DFT results

When an O atom (bonded to 3 In and 1 Zn; 3.80 Å from the defect) at an O vacancy holding one H (charge +1; as H on metal; the missing O was bonded to 2 In and 1 Zn; nearest metals In at 2.0 Å, In at 2.1 Å, Zn at 2.2 Å, Zn at 3.1 Å and Ga at 3.2 Å) in low-density amorphous InGaZnO<sub>4</sub> (5.24 g/cm³) is calculated with LAK on r2SCAN geometries (remark: such values missed their lab check; a learned potential made the glass), the ¹⁷O quadrupole coupling constant (C_Q) is 3.65 MHz.

When an O atom (bonded to 3 In and 1 Ga at 2.03 to 2.26 Å) in amorphous In-Ga-O with In:Ga = 1:2 (quenched structure 2, no defects) is calculated with LAK on r2SCAN geometries (remark: such values missed their lab check; a learned potential made the glass), the ¹⁷O quadrupole coupling constant (C_Q) is 2.12 MHz.

We ran r²SCAN on an O atom (bonded to 1 In and 2 Ga at 1.90 to 2.06 Å) in amorphous In-Ga oxide (In:Ga = 2:1) (defect-free, quenched sample 2) (remark: such values missed their lab check; a learned potential made the glass) and found that its ¹⁷O quadrupole coupling constant (C_Q) is 4.71 MHz and its electric field gradient asymmetry parameter is 0.15.

When an O atom (bonded to 2 In and 2 Zn; 2.51 Å from the defect) at an O vacancy holding two H (charge +2; as one H on metal and a hydroxyl; the missing O was bonded to 1 In, 1 Ga and 2 Zn; nearest metals In at 1.8 Å, Zn at 2.0 Å, Zn at 2.2 Å, Ga at 2.4 Å and Zn at 3.6 Å) in amorphous In-Ga-Zn oxide (In:Ga:Zn = 2:1:1) is calculated with r²SCAN (remark: such values missed their lab check; a learned potential made the glass), the ¹⁷O quadrupole coupling constant (C_Q) is -2.42 MHz and the electric field gradient asymmetry parameter is 0.03.

When an O atom (bonded to 3 In and 1 Zn; 3.13 Å from the defect) at an O vacancy holding one H (charge -1; as H on metal; the missing O was bonded to 2 In, 1 Ga and 1 Zn; nearest metals In at 1.8 Å, In at 1.9 Å, In at 2.7 Å, In at 3.3 Å and Ga at 3.6 Å) in amorphous 5:1:3 indium-gallium-zinc oxide is calculated with r²SCAN (remark: such values missed their lab check; a learned potential made the glass; it may ionize in a larger cell; metals trap two of the electrons, and in HSE06 such forms are almost never as stable as charge +1), the ¹⁷O quadrupole coupling constant (C_Q) is 2.20 MHz and the electric field gradient asymmetry parameter is 0.73.

We ran r²SCAN on an O atom (bonded to 1 In, 1 Ga and 2 Zn; 3.39 Å from the defect) at an O vacancy holding one H (charge +1; as H on metal; the missing O was bonded to 2 In and 2 Zn; nearest metals Zn at 1.8 Å, Zn at 1.9 Å, In at 2.2 Å, In at 2.6 Å and Ga at 3.4 Å) in amorphous 2:1:2 indium-gallium-zinc oxide (remark: such values missed their lab check; a learned potential made the glass) and found that its ¹⁷O quadrupole coupling constant (C_Q) is 1.40 MHz and its electric field gradient asymmetry parameter is 0.64.

We ran r²SCAN on an O atom (bonded to 2 Ga and 1 Zn; 3.90 Å from the defect) at an O vacancy holding one H (charge -1; as H on metal; the missing O was bonded to 3 Ga; nearest metals Ga at 1.6 Å, Ga at 1.8 Å, Ga at 2.1 Å, Ga at 3.4 Å and Ga at 3.4 Å) in amorphous Ga-Zn oxide (Ga:Zn = 5:1) (remark: such values missed their lab check; a learned potential made the glass; metals trap two of the electrons, and in HSE06 such forms are almost never as stable as charge +1; the sign means little, as η is near 1) and found that its ¹⁷O quadrupole coupling constant (C_Q) is 5.51 MHz and its electric field gradient asymmetry parameter is 0.95.

We ran r²SCAN on an O atom (bonded to 1 In, 1 Ga and 2 Zn; to 1 In, 1 Ga and 1 Zn without the defect; 2.76 Å from the defect) at interstitial H (charge +1; as a hydroxyl; nearest metals Zn at 2.3 Å, Zn at 2.4 Å, In at 2.6 Å, In at 2.6 Å and In at 2.8 Å) in amorphous 3:1:2 indium-gallium-zinc oxide (remark: such values missed their lab check; a learned potential made the glass) and found that its ¹⁷O quadrupole coupling constant (C_Q) is -2.37 MHz and its electric field gradient asymmetry parameter is 0.61.